Compound  Symmetry  Functional  Bulk modulus K [GPa]
cubic TiW3  #225  r²SCAN  262